ordered In₀.₃₇₅Ga₀.₆₂₅P (Pmm2, no. 25), V_P× defect (site 4 of 6), 32-atom cell, from the pure elements | PET-OMat-S (machine-learned potential) | formation enthalpy 2.93 eV